First-principles data

Calculations on hexagonal KCr3Te3 (space group P63/m, no. 176) with r2SCAN yield a net magnetic moment of 0.00 μB/atom.
Calculations on tetragonal KRh2As2 (space group I4/mmm, no. 139) with r2SCAN yield a net magnetic moment of 0.00 μB/atom.
With r2SCAN, we obtain for hexagonal ZrTa4N6 (space group P6322, no. 182) a net magnetic moment of 0.00 μB/atom.
Calculations on PbBiSbTe (space group R3m) with r2SCAN yield a net magnetic moment of 0.00 μB/atom.
Calculations on SnGeSe4 (space group I-4) with r²SCAN+rVV10 yield a net magnetic moment of 0.00 μB/atom.
Calculations on Zr2SiSe (space group P63/mmc) with r2SCAN yield a net magnetic moment of 0.00 μB/atom.
Calculations on cubic LiYPt2 (space group Fm-3m, no. 225) with r2SCAN yield a net magnetic moment of 0.00 μB/atom.
Calculations on Cs4Tl2Ti2O7 (space group P21/c) with r2SCAN yield a net magnetic moment of 0.00 μB/atom.